Simulation summary

* gas-phase reaction NH3 + cyclo[CH2SiH2CH2SiH2] → CH3SiH2CH2SiH2NH2, second reactant: a molecular model of a carbosilane ring of two Si; surface modeled: a low-k organosilicate: transition-state theory with Eckart tunneling on PBE0-D3(BJ)//ωB97X-D3(BJ) (remark: not checked against measurements) log₁₀ of the rate coefficient in cm³ molecule⁻¹ s⁻¹ at 100 °C in the high-pressure limit -30.9, log₁₀ of the rate coefficient in cm³ molecule⁻¹ s⁻¹ at 200 °C in the high-pressure limit -27.2, log₁₀ of the rate coefficient in cm³ molecule⁻¹ s⁻¹ at 300 °C in the high-pressure limit -24.7, log₁₀ of the rate coefficient in cm³ molecule⁻¹ s⁻¹ at 400 °C in the high-pressure limit -22.9
* the gas-phase protolysis Ir(EtCp)(cod) + HCOOH → Ir(HCOO)(cod) + EtCpH, EtCpH: 1-ethylcyclopentadiene, cod: 1,5-cyclooctadiene: transition-state theory with Eckart tunneling on r²SCAN-D4//ωB97X-D3(BJ) (remark: the same calculation in ωB97M-V missed its lab check on rates) log₁₀ of the rate coefficient in cm³ molecule⁻¹ s⁻¹ at 100 °C in the high-pressure limit -24.2, log₁₀ of the rate coefficient in cm³ molecule⁻¹ s⁻¹ at 200 °C in the high-pressure limit -22.2, log₁₀ of the rate coefficient in cm³ molecule⁻¹ s⁻¹ at 300 °C in the high-pressure limit -21.0, log₁₀ of the rate coefficient in cm³ molecule⁻¹ s⁻¹ at 400 °C in the high-pressure limit -20.0
* ZrF₄ + HCl → ZrClF₃ + HF (gas-phase protonolysis): transition-state theory with Eckart tunneling on CCSD(T)//ωB97X-D3(BJ) (remark: the same calculation in ωB97M-V missed its lab check on rates; its basis overbinds saddles with such heavy atoms, so the barrier is probably too low) log₁₀ of the rate coefficient in cm³ molecule⁻¹ s⁻¹ at 100 °C in the high-pressure limit -15.0, log₁₀ of the rate coefficient in cm³ molecule⁻¹ s⁻¹ at 200 °C in the high-pressure limit -14.5, log₁₀ of the rate coefficient in cm³ molecule⁻¹ s⁻¹ at 300 °C in the high-pressure limit -14.1, log₁₀ of the rate coefficient in cm³ molecule⁻¹ s⁻¹ at 400 °C in the high-pressure limit -13.8
* gas-phase reaction CH3CH2OH + Si(OCH3)(OSiH3)3 → CH3OH + Si(OSiH3)3(OCH2CH3), second reactant: a molecular model of a methoxy group; surface modeled: silica: transition-state theory with Eckart tunneling on r²SCAN-D4//ωB97X-D3(BJ) (remark: not checked against measurements) log₁₀ of the rate coefficient in cm³ molecule⁻¹ s⁻¹ at 100 °C in the high-pressure limit -26.6, log₁₀ of the rate coefficient in cm³ molecule⁻¹ s⁻¹ at 200 °C in the high-pressure limit -24.6, log₁₀ of the rate coefficient in cm³ molecule⁻¹ s⁻¹ at 300 °C in the high-pressure limit -23.2, log₁₀ of the rate coefficient in cm³ molecule⁻¹ s⁻¹ at 400 °C in the high-pressure limit -22.2
* gas-phase ligand exchange between BCl₃ and AlH(CH₃)₂ to form BHCl₂ and Al(CH₃)₂Cl: transition-state theory with Eckart tunneling on ωB97M-V//ωB97X-D3(BJ) (remark: not checked against measurements; in ωB97M-V at 300 °C it's limited by collisions, so only an upper bound; overstated, as the saddle lies below the reactants) log₁₀ of the rate coefficient in cm³ molecule⁻¹ s⁻¹ at 100 °C in the high-pressure limit -9.5, log₁₀ of the rate coefficient in cm³ molecule⁻¹ s⁻¹ at 200 °C in the high-pressure limit -9.4, log₁₀ of the rate coefficient in cm³ molecule⁻¹ s⁻¹ at 300 °C in the high-pressure limit -9.4, log₁₀ of the rate coefficient in cm³ molecule⁻¹ s⁻¹ at 400 °C in the high-pressure limit -9.3
* the gas-phase abstraction HfI4 + H → HfI3 + HI: transition-state theory with Eckart tunneling on PBE0-D3(BJ)//ωB97X-D3(BJ) (remark: not checked against measurements; a lower saddle may exist; part of the path wasn't followed, so the barrier may be higher; strong spin-orbit coupling is left out) log₁₀ of the rate coefficient in cm³ molecule⁻¹ s⁻¹ at 100 °C in the high-pressure limit -15.8, log₁₀ of the rate coefficient in cm³ molecule⁻¹ s⁻¹ at 200 °C in the high-pressure limit -14.4, log₁₀ of the rate coefficient in cm³ molecule⁻¹ s⁻¹ at 300 °C in the high-pressure limit -13.5, log₁₀ of the rate coefficient in cm³ molecule⁻¹ s⁻¹ at 400 °C in the high-pressure limit -12.8
* gas-phase reaction Ti(N(CH3)2)4 + cyclo[CH2SiH2CH2SiH2] → Ti(CH2SiH2CH2SiH2N(CH3)2)(N(CH3)2)3, second reactant: a molecular model of a carbosilane ring of two Si; surface modeled: a low-k organosilicate: transition-state theory with Eckart tunneling on r²SCAN-D4//ωB97X-D3(BJ) (remark: not checked against measurements; another of the model's groups binds in the highest saddle, which may lie too low) log₁₀ of the rate coefficient in cm³ molecule⁻¹ s⁻¹ at 100 °C in the high-pressure limit -27.7, log₁₀ of the rate coefficient in cm³ molecule⁻¹ s⁻¹ at 200 °C in the high-pressure limit -25.5, log₁₀ of the rate coefficient in cm³ molecule⁻¹ s⁻¹ at 300 °C in the high-pressure limit -23.9, log₁₀ of the rate coefficient in cm³ molecule⁻¹ s⁻¹ at 400 °C in the high-pressure limit -22.8
* the gas-phase abstraction Pt(MeCp)(CH3)3 + H → Pt(MeCp)(CH2)(CH3)2 + H2: transition-state theory with Eckart tunneling on PBE0-D3(BJ)//ωB97X-D3(BJ) (remark: not checked against measurements) log₁₀ of the rate coefficient in cm³ molecule⁻¹ s⁻¹ at 100 °C in the high-pressure limit -13.3, log₁₀ of the rate coefficient in cm³ molecule⁻¹ s⁻¹ at 200 °C in the high-pressure limit -12.8, log₁₀ of the rate coefficient in cm³ molecule⁻¹ s⁻¹ at 300 °C in the high-pressure limit -12.5, log₁₀ of the rate coefficient in cm³ molecule⁻¹ s⁻¹ at 400 °C in the high-pressure limit -12.2
* gas-phase reaction Mo(CO)5 + Si(OH)2(OSiH3)2 → MoH(OSi(OH)(OSiH3)2)(CO)5, second reactant: a molecular model of a geminal silanol; surface modeled: silica: transition-state theory with Eckart tunneling on PBE0-D3(BJ)//ωB97X-D3(BJ) (remark: not checked against measurements) log₁₀ of the rate coefficient in cm³ molecule⁻¹ s⁻¹ at 100 °C in the high-pressure limit -25.9, log₁₀ of the rate coefficient in cm³ molecule⁻¹ s⁻¹ at 200 °C in the high-pressure limit -23.9, log₁₀ of the rate coefficient in cm³ molecule⁻¹ s⁻¹ at 300 °C in the high-pressure limit -22.6, log₁₀ of the rate coefficient in cm³ molecule⁻¹ s⁻¹ at 400 °C in the high-pressure limit -21.6
* gas-phase ligand exchange between VOCl₃ and Si₂H₆ to form VH(O)Cl₂ and SiH₃SiH₂Cl: transition-state theory with Eckart tunneling on r²SCAN-D4//ωB97X-D3(BJ) (remark: not checked against measurements) log₁₀ of the rate coefficient in cm³ molecule⁻¹ s⁻¹ at 100 °C in the high-pressure limit -28.2, log₁₀ of the rate coefficient in cm³ molecule⁻¹ s⁻¹ at 200 °C in the high-pressure limit -25.3, log₁₀ of the rate coefficient in cm³ molecule⁻¹ s⁻¹ at 300 °C in the high-pressure limit -23.4, log₁₀ of the rate coefficient in cm³ molecule⁻¹ s⁻¹ at 400 °C in the high-pressure limit -22.0
* gas-phase reaction Si(CH3)3(OCH3) + Si(OH)(OSiH3)3 → Si(OH)(CH3)3 + Si(OCH3)(OSiH3)3, second reactant: a molecular model of a lone silanol; surface modeled: silica: transition-state theory with Eckart tunneling on PBE0-D3(BJ)//ωB97X-D3(BJ) (remark: not checked against measurements; part of the path wasn't followed, so the barrier may be higher) log₁₀ of the rate coefficient in cm³ molecule⁻¹ s⁻¹ at 100 °C in the high-pressure limit -29.1, log₁₀ of the rate coefficient in cm³ molecule⁻¹ s⁻¹ at 200 °C in the high-pressure limit -26.9, log₁₀ of the rate coefficient in cm³ molecule⁻¹ s⁻¹ at 300 °C in the high-pressure limit -25.3, log₁₀ of the rate coefficient in cm³ molecule⁻¹ s⁻¹ at 400 °C in the high-pressure limit -24.2
* the gas-phase protolysis Al(CH3CH(CH3)O)(CH3)2 + HCl → Al(CH3CH(CH3)O)(CH3)Cl + CH4: transition-state theory with Eckart tunneling on CCSD(T)//ωB97X-D3(BJ) (remark: the same calculation in ωB97M-V missed its lab check on rates) log₁₀ of the rate coefficient in cm³ molecule⁻¹ s⁻¹ at 100 °C in the high-pressure limit -16.4, log₁₀ of the rate coefficient in cm³ molecule⁻¹ s⁻¹ at 200 °C in the high-pressure limit -15.9, log₁₀ of the rate coefficient in cm³ molecule⁻¹ s⁻¹ at 300 °C in the high-pressure limit -15.5, log₁₀ of the rate coefficient in cm³ molecule⁻¹ s⁻¹ at 400 °C in the high-pressure limit -15.2
* gas-phase ligand exchange between SiH(CH₃)₃ and BH₃ to form SiH₂(CH₃)₂ and BH₂CH₃: transition-state theory with Eckart tunneling on r²SCAN-D4//ωB97X-D3(BJ) (remark: not checked against measurements) log₁₀ of the rate coefficient in cm³ molecule⁻¹ s⁻¹ at 100 °C in the high-pressure limit -19.1, log₁₀ of the rate coefficient in cm³ molecule⁻¹ s⁻¹ at 200 °C in the high-pressure limit -18.0, log₁₀ of the rate coefficient in cm³ molecule⁻¹ s⁻¹ at 300 °C in the high-pressure limit -17.2, log₁₀ of the rate coefficient in cm³ molecule⁻¹ s⁻¹ at 400 °C in the high-pressure limit -16.6
* gas-phase reaction of Rh(CH₂CHCH₂)(CO)₂ with HI giving the oxidative-addition product RhH(CH₂CHCH₂)I(CO)₂: transition-state theory with Eckart tunneling on PBE0-D3(BJ)//ωB97X-D3(BJ) (remark: the same calculation in ωB97M-V missed its lab check on rates; part of the path wasn't followed, so the barrier may be higher; overstated, as the saddle lies below the reactants; may be far slower at low pressure) log₁₀ of the rate coefficient in cm³ molecule⁻¹ s⁻¹ at 100 °C in the high-pressure limit -12.7, log₁₀ of the rate coefficient in cm³ molecule⁻¹ s⁻¹ at 200 °C in the high-pressure limit -12.9, log₁₀ of the rate coefficient in cm³ molecule⁻¹ s⁻¹ at 300 °C in the high-pressure limit -13.0, log₁₀ of the rate coefficient in cm³ molecule⁻¹ s⁻¹ at 400 °C in the high-pressure limit -13.1
* gas-phase reaction MoCl5 + SiF(OSiH3)3 → MoCl4F + SiCl(OSiH3)3, second reactant: a molecular model of a fluoride; surface modeled: silica: transition-state theory with Eckart tunneling on PW6B95-D3(BJ)//ωB97X-D3(BJ) (remark: not checked against measurements) log₁₀ of the rate coefficient in cm³ molecule⁻¹ s⁻¹ at 100 °C in the high-pressure limit -27.7, log₁₀ of the rate coefficient in cm³ molecule⁻¹ s⁻¹ at 200 °C in the high-pressure limit -25.3, log₁₀ of the rate coefficient in cm³ molecule⁻¹ s⁻¹ at 300 °C in the high-pressure limit -23.8, log₁₀ of the rate coefficient in cm³ molecule⁻¹ s⁻¹ at 400 °C in the high-pressure limit -22.6
* gas-phase abstraction Ni(acac)2 + Cl → Ni(CH3C(O)CHC(CH2)O)(acac) + HCl, acac: acetylacetonate: transition-state theory with Eckart tunneling on PBE0-D3(BJ)//ωB97X-D3(BJ) (remark: not checked against measurements; a ground state's spin is unsure) log₁₀ of the rate coefficient in cm³ molecule⁻¹ s⁻¹ at 100 °C in the high-pressure limit -9.4, log₁₀ of the rate coefficient in cm³ molecule⁻¹ s⁻¹ at 200 °C in the high-pressure limit -9.4, log₁₀ of the rate coefficient in cm³ molecule⁻¹ s⁻¹ at 300 °C in the high-pressure limit -9.5, log₁₀ of the rate coefficient in cm³ molecule⁻¹ s⁻¹ at 400 °C in the high-pressure limit -9.7
* gas-phase reaction Hf(CH3O)(MeCp)2(CH3) + Si(NH2)4 → Hf(NHSi(NH2)3)(CH3O)(MeCp)(CH3) + MeCpH, second reactant: a molecular model of an amino group; surface modeled: silicon nitride; MeCpH: 1-methylcyclopentadiene: transition-state theory with Eckart tunneling on PBE0-D3(BJ)//ωB97X-D3(BJ) (remark: not checked against measurements; another of the model's groups binds in the highest saddle, which may lie too low) log₁₀ of the rate coefficient in cm³ molecule⁻¹ s⁻¹ at 100 °C in the high-pressure limit -26.2, log₁₀ of the rate coefficient in cm³ molecule⁻¹ s⁻¹ at 200 °C in the high-pressure limit -24.3, log₁₀ of the rate coefficient in cm³ molecule⁻¹ s⁻¹ at 300 °C in the high-pressure limit -23.0, log₁₀ of the rate coefficient in cm³ molecule⁻¹ s⁻¹ at 400 °C in the high-pressure limit -22.0
* the gas-phase oxidative addition Ir(EtCp) + CH4 → IrH(EtCp)(CH3): transition-state theory with Eckart tunneling on ωB97M-V//ωB97X-D3(BJ) (remark: this method missed its lab check on rates; needs a change of spin, so may be far slower; overstated, as the saddle lies below the reactants; may be far slower at low pressure; strong spin-orbit coupling is left out) log10 of the high-pressure rate constant k∞ (cm³ molecule⁻¹ s⁻¹) on the singlet potential energy surface at T = 100 °C -9.3, log10 of the high-pressure rate constant k∞ (cm³ molecule⁻¹ s⁻¹) on the singlet potential energy surface at T = 200 °C -9.3, log10 of the high-pressure rate constant k∞ (cm³ molecule⁻¹ s⁻¹) on the singlet potential energy surface at T = 300 °C -9.7, log10 of the high-pressure rate constant k∞ (cm³ molecule⁻¹ s⁻¹) on the singlet potential energy surface at T = 400 °C -10.2
* gas-phase reaction Si(CH3)3(NHSi(CH3)3) + cyclo[CH2SiH2CH2SiH2] → Si(CH3)3(CH2SiH2CH2SiH2NHSi(CH3)3), second reactant: a molecular model of a carbosilane ring of two Si; surface modeled: a low-k organosilicate: transition-state theory with Eckart tunneling on PW6B95-D3(BJ)//ωB97X-D3(BJ) (remark: not checked against measurements) log₁₀ of the rate coefficient in cm³ molecule⁻¹ s⁻¹ at 100 °C in the high-pressure limit -38.9, log₁₀ of the rate coefficient in cm³ molecule⁻¹ s⁻¹ at 200 °C in the high-pressure limit -34.3, log₁₀ of the rate coefficient in cm³ molecule⁻¹ s⁻¹ at 300 °C in the high-pressure limit -31.2, log₁₀ of the rate coefficient in cm³ molecule⁻¹ s⁻¹ at 400 °C in the high-pressure limit -29.1
* gas-phase reaction of Ru(CH₂CHCHCH₂)(CO)₂ with HCl giving the oxidative-addition product RuH(CH₂CHCHCH₂)Cl(CO)₂: transition-state theory with Eckart tunneling on CCSD(T)//ωB97X-D3(BJ) (remark: the same calculation in ωB97M-V missed its lab check on rates; part of the path wasn't followed, so the barrier may be higher; overstated, as the saddle lies below the reactants; may be far slower at low pressure; its basis overbinds saddles with such heavy atoms, so the barrier is probably too low) log₁₀ of the rate coefficient in cm³ molecule⁻¹ s⁻¹ at 100 °C in the high-pressure limit -10.6, log₁₀ of the rate coefficient in cm³ molecule⁻¹ s⁻¹ at 200 °C in the high-pressure limit -11.2, log₁₀ of the rate coefficient in cm³ molecule⁻¹ s⁻¹ at 300 °C in the high-pressure limit -11.6, log₁₀ of the rate coefficient in cm³ molecule⁻¹ s⁻¹ at 400 °C in the high-pressure limit -11.8
* the gas-phase ligand exchange MoO2I2 + SiH2Cl2 → MoO2ClI + SiH2ClI: transition-state theory with Eckart tunneling on PBE0-D3(BJ)//ωB97X-D3(BJ) (remark: not checked against measurements) log₁₀ of the rate coefficient in cm³ molecule⁻¹ s⁻¹ at 100 °C in the high-pressure limit -29.1, log₁₀ of the rate coefficient in cm³ molecule⁻¹ s⁻¹ at 200 °C in the high-pressure limit -26.1, log₁₀ of the rate coefficient in cm³ molecule⁻¹ s⁻¹ at 300 °C in the high-pressure limit -24.1, log₁₀ of the rate coefficient in cm³ molecule⁻¹ s⁻¹ at 400 °C in the high-pressure limit -22.8
* gas-phase ligand exchange Pt(MeCp)(CH3)3 + Zn(C2H5)2 → Pt(C2H5)(MeCp)(CH3)2 + Zn(C2H5)(CH3): transition-state theory with Eckart tunneling on PW6B95-D3(BJ)//ωB97X-D3(BJ) (remark: not checked against measurements; a far lower saddle may exist; another path may be far faster) log₁₀ of the rate coefficient in cm³ molecule⁻¹ s⁻¹ at 100 °C in the high-pressure limit -40.0, log₁₀ of the rate coefficient in cm³ molecule⁻¹ s⁻¹ at 200 °C in the high-pressure limit -35.2, log₁₀ of the rate coefficient in cm³ molecule⁻¹ s⁻¹ at 300 °C in the high-pressure limit -32.0, log₁₀ of the rate coefficient in cm³ molecule⁻¹ s⁻¹ at 400 °C in the high-pressure limit -29.7
* gas-phase ligand exchange between Zn(C₂H₅)₂ and Si₂H₆ to form ZnH(C₂H₅) and CH₃CH₂SiH₂SiH₃: transition-state theory with Eckart tunneling on PBE0-D3(BJ)//ωB97X-D3(BJ) (remark: not checked against measurements) log₁₀ of the rate coefficient in cm³ molecule⁻¹ s⁻¹ at 100 °C in the high-pressure limit -31.1, log₁₀ of the rate coefficient in cm³ molecule⁻¹ s⁻¹ at 200 °C in the high-pressure limit -27.7, log₁₀ of the rate coefficient in cm³ molecule⁻¹ s⁻¹ at 300 °C in the high-pressure limit -25.5, log₁₀ of the rate coefficient in cm³ molecule⁻¹ s⁻¹ at 400 °C in the high-pressure limit -23.9
* MoF₆ + HCl → MoClF₅ + HF (gas-phase protonolysis): transition-state theory with Eckart tunneling on PW6B95-D3(BJ)//ωB97X-D3(BJ) (remark: the same calculation in ωB97M-V missed its lab check on rates; part of the path wasn't followed, so the barrier may be higher) log₁₀ of the rate coefficient in cm³ molecule⁻¹ s⁻¹ at 100 °C in the high-pressure limit -25.6, log₁₀ of the rate coefficient in cm³ molecule⁻¹ s⁻¹ at 200 °C in the high-pressure limit -22.8, log₁₀ of the rate coefficient in cm³ molecule⁻¹ s⁻¹ at 300 °C in the high-pressure limit -21.0, log₁₀ of the rate coefficient in cm³ molecule⁻¹ s⁻¹ at 400 °C in the high-pressure limit -19.7